Simulation summary

compound  system  method  remark  result
vitreous Zn<sub>2</sub>SiO<sub>4</sub>  reaction Si-O + H2O → Si-OH + H-O of one molecule with one Si-O bond, at one 1.59 Å bond picked for a low product, with the attacked Si bonded to 4 O, and the leaving O to 1 Si and 1 Zn at an angle of 145° to the bond  r²SCAN+rVV10  this method missed its lab check on reaction energies; a learned potential made the glass; other bonds change too; the search is unsure in glasses with a metal; the molecule splits at another bond first  energy of the product minus that of the free molecule plus the empty glass -2.10 eV
the reaction CHOH* → HCO* + H* on Ru/Si-terminated CsCl-type RuSi(110)  -  rev-vdW-DF2  not checked against measurements  reaction energy relative to isolated adsorbed species, without coadsorbate interactions -0.17 eV
NH<sub>2</sub>/NH-terminated β-Si<sub>3</sub>N<sub>4</sub>(0001) (6.0 and 6.0 nm⁻², respectively)  etch step (*N)2SiF2 + NH3(g) → (*N)SiF2(NH2) + *NH (NH3 breaking the Si-N back bond; once the site has reacted with 1 HF; the site also has a dative bond to *NH2), 1.50 nm² cell  ωB97M-V//r²SCAN+rVV10  not checked against measurements; other bonds change too  reaction energy referenced to the separated reactants -0.64 eV; ΔE (separated reactants → product, best site) -0.69 eV
Co(tmeda)Cl2* + AlCl2* → Co(tmeda)Cl* + AlCl3* on the Al/Co-terminated CoAl(110) surface  tmeda: tetramethylethylenediamine  r²SCAN+rVV10//rev-vdW-DF2  this method puts whole depositions too far uphill; the energy of spin polarization is rev-vdW-DF2's; the slab's lower magnetic state isn't used  reaction energy relative to isolated adsorbed species, without coadsorbate interactions -0.50 eV